DFT results

We ran HSE06 on a palladium-for-gallium substitution in zinc blende GaP (net spin 2 μB at charge -1 and 1 μB at charge -2) (remark: the spin is unsure; such barriers missed their lab check, and real ones can be far lower) and found that its Marcus barrier for electron capture in charge state -1 is 0.61 eV and its hole capture barrier from Marcus theory (initial charge state -2) is 2.16 eV.